ordered Mg0.2Cd0.4Zn0.4S [R3m, No. 160] (at 4 GPa) was studied in DFT-PBE, where its lowest optical phonon at the zone centre (negative if imaginary) equals 31.20 cm⁻¹, its mean electronic relative permittivity equals 5.555 and its long-wavelength refractive index (mean over directions) equals 2.357.
GST124 (GeSb2Te4) [R-3m, No. 166] was studied in DFT-r2SCAN, where its volume equals 29.9 Å³/atom.
Na2Ni2O3F2 [C2] was studied in PBE+U, where its net moment equals 0.00 μB/atom.
selenium (Se) [C2/m, No. 12] (at 4.5 GPa) was studied in DFT-r2SCAN (remark: doubtful), where its density of states within about 0.2 eV of the Fermi level equals 0.142 states/eV per atom.
MnFe2Pd3Ni6 [Pm] (-1.5% uniaxial strain along [001]) was studied in DFT-PBEsol, where its density of states within about 0.4 eV of the Fermi level equals 0.778 states/eV per atom, its spin polarisation near the Fermi level equals -39.99 %, its largest spin moment on one atom equals 3.425 μB, its energy relative to the unstrained cell equals 1.746 meV/atom and its uniaxial stress, positive in tension equals -3.127 GPa.
Within CHGNet 0.3.0 (machine-learned potential), ordered PbZr0.5Ti0.5O3 [P4mm, No. 99] (+1% uniaxial strain along [110]) is found to have a volume of 14.4 Å³/atom.
PtCoSi [F-43m, No. 216] was studied in WC, where its density of states within about 0.2 eV of the Fermi level equals 0.521 states/eV per atom and its mean Fermi velocity equals 5.578 10⁵ m/s.
tantalum pentoxide (Ta2O5) [Pmm2, No. 25] was studied in DFT-PBE, where its calculated band gap equals 2.16 eV. As measured, Ta2O5 (phase not stated) has a band gap of 4.2 eV (300 K).
A sheet of HfSn2S5Se (+1.2% biaxial strain in its plane) was studied in WC (remark: doubtful), where its ionization energy equals 6.19 eV.
Within DFT-PBE, TaRuRhCo [Pmmm] (at 5 GPa) is found to have a density of states within about 0.2 eV of the Fermi level of 0.923 states/eV per atom and a mean Fermi velocity of 3.789 10⁵ m/s.
CuBiO3 [R-3c] was studied in SevenNet-0 (machine-learned potential), where its volume equals 14.2 Å³/atom.
ordered Mg0.5Zn0.5O [P3m1, No. 156] (P3m1 order with 33% unlike pairs) was studied in DFT-PBEsol, where its lattice constant a equals 3.262 Å, its lattice constant c equals 15.40 Å, its density equals 4.272 g/cm³ and its mean distance to the nearest neighbour equals 1.971 Å.